Simulation summary

DFT-PBEsol predicts that ReCdBa<sub>2</sub>O<sub>6</sub> (Fm-3m) has an electronic DOS in a window of about ±0.2 eV centered on the Fermi energy of 0.501 states/eV per atom, a spin polarization near the Fermi level of 78.08 %, a G<sub>VRH</sub> of 53.66 GPa, a polycrystalline Young's modulus (Hill) of 142.1 GPa, an elastic modulus C<sub>11</sub> of 217.5 GPa and an elastic modulus C<sub>12</sub> of 92.95 GPa. mBEEF gives rhombohedral As$_2$Ga$_2$S$_3$Te$_3$ (R3m, no. 160) an electronic DOS in a window of about ±0.2 eV centered on the Fermi energy of 0.134 states/eV per atom. HSE06+D3(BJ) gives Ti<sub>2</sub>ZrSe<sub>6</sub> (C2/m) ((001)-plane biaxial strain: -2%) an electronic DOS in a window of about ±0.2 eV centered on the Fermi energy of 0.041 states/eV per atom. DFT (LDA) gives TaWCo3Cu (R3m) (remark: doubtful: the result may owe much to the strain of another method's geometry) an electronic DOS in a window of about ±0.2 eV centered on the Fermi energy of 1.606 states/eV per atom, a spin polarization near the Fermi level of -6.54 % and a maximum site-projected spin moment of 0.234 μ_B. DFT-PBEsol predicts that FeMo<sub>2</sub>B<sub>2</sub> (P4/mbm) ((110)-plane biaxial strain: +0.8%) has an electronic DOS in a window of about ±0.2 eV centered on the Fermi energy of 0.537 states/eV per atom, a spin polarization near the Fermi level of -36.50 %, a maximum site-projected spin moment of 1.619 μ_B, a strain energy per atom of 2.441 meV atom⁻¹ and an average in-plane normal stress (+ tensile, − compressive) of 4.754 GPa. DFT (r2SCAN) predicts that SrMgAl4 (P6/mmm) has an electronic DOS in a window of about ±0.2 eV centered on the Fermi energy of 0.469 states/eV per atom, a G<sub>VRH</sub> of 27.68 GPa, a polycrystalline Young's modulus (Hill) of 69.58 GPa, a ν<sub>VRH</sub> of 0.257, a polycrystalline P-wave velocity of 5.579 km s⁻¹ and a speed of sound (shear waves, polycrystal) of 3.191 km s⁻¹. DFT (r2SCAN) gives Pd<sub>3</sub>Ir<sub>2</sub>Co (R32) (at the lattice parameters of CoNi<sub>2</sub>Pd<sub>3</sub>) an electronic DOS in a window of about ±0.2 eV centered on the Fermi energy of 1.218 states/eV per atom, a spin polarization near the Fermi level of 4.66 % and a maximum site-projected spin moment of 2.053 μ_B. DFT (r2SCAN) gives ordered Ti<sub>1.5</sub>Zr<sub>0.5</sub>BiP (P3m1) an electronic DOS in a window of about ±0.2 eV centered on the Fermi energy of 0.366 states/eV per atom, a G<sub>VRH</sub> of 67.11 GPa, a polycrystalline Young's modulus (Hill) of 167.6 GPa, an elastic modulus C<sub>11</sub> of 177.8 GPa, an elastic modulus C<sub>12</sub> of 69.35 GPa and an elastic modulus C<sub>13</sub> of 81.10 GPa. DFT-PBEsol predicts that BaAlBr6 (Fm-3m) (at 6 GPa) has an electronic DOS in a window of about ±0.2 eV centered on the Fermi energy of 0.942 states/eV per atom. MS-PBEl predicts that InAl<sub>2</sub>B<sub>2</sub>BiSb<sub>4</sub> (Imm2) (sheared by +2.25% between the [001] and [100] axes) has an electronic DOS in a window of about ±0.2 eV centered on the Fermi energy of 0.075 states/eV per atom. MS-PBEl gives Pt4Te (P-421c) (on the lattice of Pt4Se) (remark: doubtful: the average over energy may be far from the value at the Fermi level itself, and can even change the other way) an electronic DOS in a window of about ±0.2 eV centered on the Fermi energy of 0.366 states/eV per atom. DFT (r2SCAN) gives MoTi<sub>3</sub>B<sub>4</sub> (R-3m) an electronic DOS in a window of about ±0.2 eV centered on the Fermi energy of 0.388 states/eV per atom. HSE12 predicts that Pd<sub>8</sub>Mn (I4/mmm) ((110)-plane biaxial strain: -1%) has an electronic DOS in a window of about ±0.2 eV centered on the Fermi energy of 0.372 states/eV per atom, a spin polarization near the Fermi level of -57.56 % and a maximum site-projected spin moment of 4.467 μ_B. WC gives Hf2TaB6 (P6/mmm) an electronic DOS in a window of about ±0.2 eV centered on the Fermi energy of 0.189 states/eV per atom. DFT (r2SCAN) predicts that SnTe<sub>3</sub> (P4/nmm) (remark: doubtful) has an electronic DOS in a window of about ±0.2 eV centered on the Fermi energy of 0.433 states/eV per atom. DFT (LDA) predicts that tetragonal CuMgO2 (I4mm) (in the MgSnO2 lattice) has an electronic DOS in a window of about ±0.2 eV centered on the Fermi energy of 0.184 states/eV per atom, an average v<sub>F</sub> of 6.327 10⁵ m/s, an elastic modulus C<sub>11</sub> of 209.2 GPa, an elastic modulus C<sub>12</sub> of 100.5 GPa, an elastic modulus C<sub>13</sub> of -10.11 GPa and an elastic modulus C<sub>33</sub> of -7.25 GPa. GFN1-xTB (tight binding) predicts that GaB3N2P2 (Pm) has an electronic DOS in a window of about ±0.2 eV centered on the Fermi energy of 0.170 states/eV per atom. DFT (LDA) predicts that Ag<sub>3</sub>Cr (Pm-3m) has an electronic DOS in a window of about ±0.2 eV centered on the Fermi energy of 0.391 states/eV per atom, an average v<sub>F</sub> of 6.278 10⁵ m/s, a spin polarization near the Fermi level of -17.47 % and a maximum site-projected spin moment of 3.456 μ_B. DFT-PBEsol gives AuHf<sub>4</sub>GeC<sub>2</sub> (P-6m2) ((0001)-plane biaxial strain: +3%) an electronic DOS in a window of about ±0.2 eV centered on the Fermi energy of 0.470 states/eV per atom, a strain energy per atom of 26.78 meV atom⁻¹ and an average in-plane normal stress (+ tensile, − compressive) of 8.522 GPa. hybrid DFT (HSE06) gives NiIrSr<sub>2</sub> (R3m) an electronic DOS in a window of about ±0.2 eV centered on the Fermi energy of 0.550 states/eV per atom and an average v<sub>F</sub> of 5.453 10⁵ m/s. N12 gives Dy2CuO4 (I4/mmm) an electronic DOS in a window of about ±0.2 eV centered on the Fermi energy of 0.574 states/eV per atom, a spin polarization near the Fermi level of -84.67 % and a maximum site-projected spin moment of 4.773 μ_B. WC gives CaPb2 (R-3m) an electronic DOS in a window of about ±0.2 eV centered on the Fermi energy of 0.219 states/eV per atom and an average v<sub>F</sub> of 5.137 10⁵ m/s. DFT (r2SCAN) predicts that In<sub>2</sub>Au<sub>4</sub>Sr (I4/mmm) has an electronic DOS in a window of about ±0.2 eV centered on the Fermi energy of 0.285 states/eV per atom. DFT (LDA) predicts that a freestanding sheet of TaS<sub>2</sub> (uniaxially strained in-plane by -1.2%, normal to a shortest lattice vector) has an electronic DOS in a window of about ±0.2 eV centered on the Fermi energy of 0.791 states/eV per atom. OFR2 gives Al<sub>3</sub>Cu<sub>3</sub>Ru (R3m) an electronic DOS in a window of about ±0.2 eV centered on the Fermi energy of 0.503 states/eV per atom. DFT (r2SCAN) gives Rh3NiAl6 (Amm2) (at 8 GPa) an electronic DOS in a window of about ±0.2 eV centered on the Fermi energy of 0.419 states/eV per atom. DFT (r2SCAN) predicts that MnNbTa (Imma) has an electronic DOS in a window of about ±0.2 eV centered on the Fermi energy of 0.734 states/eV per atom, a spin polarization near the Fermi level of 33.06 % and a maximum site-projected spin moment of 1.735 μ_B. DFT (r2SCAN) predicts that Ga<sub>2</sub>Y<sub>2</sub>Se (R-3m) ((0001)-plane biaxial strain: -3%) has an electronic DOS in a window of about ±0.2 eV centered on the Fermi energy of 0.204 states/eV per atom, a strain energy per atom of 24.90 meV atom⁻¹ and an average in-plane normal stress (+ tensile, − compressive) of -6.120 GPa. DFT-PBEsol gives NbSe<sub>2</sub> (P4<sub>2</sub>/mnm) an electronic DOS in a window of about ±0.2 eV centered on the Fermi energy of 0.579 states/eV per atom. DFT (r2SCAN) gives MoPd4Ag (Pmmm) (+2.4% biaxial strain in the (010) plane, other dimensions held) an electronic DOS in a window of about ±0.2 eV centered on the Fermi energy of 0.566 states/eV per atom, a strain energy per atom of 19.87 meV atom⁻¹ and an average in-plane normal stress (+ tensile, − compressive) of 8.134 GPa. DFT-PBEsol predicts that V6RhGa (Pm-3) (-2.25% biaxial strain in the (110) plane, other dimensions held) has an electronic DOS in a window of about ±0.2 eV centered on the Fermi energy of 1.056 states/eV per atom, a strain energy per atom of 21.75 meV atom⁻¹ and an average in-plane normal stress (+ tensile, − compressive) of -12.20 GPa. DFT-PBEsol gives Fe<sub>3</sub>As (Pm-3m) an electronic DOS in a window of about ±0.2 eV centered on the Fermi energy of 1.469 states/eV per atom, an average v<sub>F</sub> of 2.063 10⁵ m/s, a spin polarization near the Fermi level of -28.00 %, a G<sub>VRH</sub> of 18.81 GPa, a polycrystalline Young's modulus (Hill) of 50.86 GPa and an elastic modulus C<sub>11</sub> of 63.92 GPa.